DFT results

Formula	Symmetry	Case	Functional	Remark	Result
monoclinic InGeS3	C2/m, #12	-3% biaxial strain in the (001) plane, other dimensions held	rVV10	-	E_strain 15.24 meV/atom; avg. in-plane stress (+ = tension) -3.731 GPa
monoclinic CaO2 (calcium oxide)	C2/c, #15	+2% uniaxial strain along [010]	r2SCAN+D4	-	E_strain 2.032 meV/atom; stress along the uniaxial loading direction (positive for tension) 2.663 GPa
tetragonal TiNbMoZn intermetallic	P4mm, #99	-3% uniaxial strain along [001], other dimensions held	PET-OMat-S (machine-learned potential)	-	E_strain 8.592 meV/atom; stress along the uniaxial loading direction (positive for tension) -5.848 GPa
zinc-blende AlP	-	-1.6% biaxial strain in the (111) plane	PBEsol	-	E_strain 6.286 meV/atom; avg. in-plane stress (+ = tension) -3.123 GPa
monoclinic Zr3S3SeTe2	Cm, #8	+3% biaxial strain in the (001) plane	r2SCAN+D3(BJ)	-	E_strain 21.12 meV/atom; avg. in-plane stress (+ = tension) 4.120 GPa
Heusler ZrPd2Al	Fm-3m	+1% biaxial strain in the (001) plane	MACE-MPA-0 (machine-learned potential)	-	E_strain 0.404 meV/atom; avg. in-plane stress (+ = tension) 0.417 GPa
tetragonal ordered AlP0.8Sb0.2	I-4, #82	-4.5% biaxial strain in the (001) plane, other dimensions held	GFN1-xTB (tight binding)	-	E_strain 49.84 meV/atom; avg. in-plane stress (+ = tension) -9.097 GPa
monoclinic Mg2C3 (magnesium carbide)	C2/m, #12	+3% biaxial strain in the (100) plane, other dimensions held	r2SCAN+rVV10	-	E_strain 13.45 meV/atom; avg. in-plane stress (+ = tension) 6.449 GPa
tetragonal ordered Cd0.4Zn0.6Te	I-4m2, #119	+2.4% shear strain between [100] and [001]	r2SCAN	-	E_strain 1.449 meV/atom; stress in shear 0.622 GPa
monoclinic Ba4Y3LuO10 (barium yttrium lutetium oxide)	Cm, #8	-2% biaxial strain in the (010) plane	r2SCAN	-	E_strain 7.153 meV/atom; avg. in-plane stress (+ = tension) -3.176 GPa
rhombohedral MgIn2HfO6 (magnesium indium hafnium oxide)	R3, #146	-4.5% uniaxial strain along [11-20]	PBEsol	-	E_strain 14.37 meV/atom; stress along the uniaxial loading direction (positive for tension) -8.013 GPa
rhombohedral ordered In0.5GaAl0.5O3	R-3, #148	+1.5% biaxial strain in the (0001) plane, other dimensions held	r2SCAN+D3(BJ)-ATM	-	E_strain 8.093 meV/atom; avg. in-plane stress (+ = tension) 8.024 GPa
orthorhombic CuSn4 intermetallic	Ccce, #68	+2% uniaxial strain along [010], other dimensions held	r2SCAN	doubtful	E_strain 3.136 meV/atom
hexagonal VCrIr3Mn3 intermetallic	P-6m2, #187	+1% uniaxial strain along [11-20]	SevenNet-l3i5 (machine-learned potential)	-	E_strain 0.422 meV/atom; stress along the uniaxial loading direction (positive for tension) 1.000 GPa
Ga7P3As3Sb	R3m	+2.4% uniaxial strain along [0001]	PBEsol	-	E_strain 5.139 meV/atom; stress along the uniaxial loading direction (positive for tension) 2.954 GPa
hexagonal LaPdSi (lanthanum palladium silicide)	P-6m2, #187	+1.2% uniaxial strain along [1-100]	PET-MAD-S 1.6 (machine-learned potential)	-	E_strain 0.734 meV/atom; stress along the uniaxial loading direction (positive for tension) 0.848 GPa